Calculated properties

Compound & Symmetry & Case & Functional & Result \\
\hline
monoclinic Ta$_{2}$MoN$_{5}$ & P2/c, no. 13 & - & DFT-r2SCAN & enthalpy of formation -0.93 eV per atom \\
La3V4O12 & Pm & double counting: fixed, bands: r2scan, kelvin: 600 & r²SCAN+DMFT at 600 K with a fixed double counting, paramagnetic & theoretical paramagnetic-phase band gap from dynamical mean-field theory 0.0 eV; largest persistent on-site moment along one axis in the paramagnetic DMFT solution 0.62 Bohr magnetons; largest instantaneous local magnetic moment along one axis from DMFT 1.68 Bohr magnetons \\